Formula; Space group; expt.; Method; Result
CsSbO3; No. 148; -; HSE; computed minimum direct energy gap 4.57 eV
niobium dioxide fluoride (NbO2F); No. 51; NbO2F (ReO3 type, Pm-3m): optical gap 3.1 eV (diffuse reflectance); r²SCAN; computed E_gap 2.58 eV